First-principles data

* KCuSc₂Se₄ in Cmcm, #63: HSE06 hybrid DFT net magnetization 0.00 μB per atom
* Gd₂WO₆ in P2₁2₁2₁, #19: r2SCAN meta-GGA (remark: the magnetic order is undecided) net magnetization 0.00 μB per atom
* Sb₄Te₂Se in R3̄m, #166: r2SCAN+D4 net magnetization 0.00 μB per atom
* ZrNi4As2 in P42/mnm: r2SCAN meta-GGA (remark: the magnetic order is undecided) net magnetization 0.08 μB per atom